Simulation summary

Compound, Symmetry, Theory, Density of states N(E) averaged over approximately EF ± 0.2 eV [states/eV per atom]
BiCHf2, P63/mmc, vdW-DF-cx, 0.429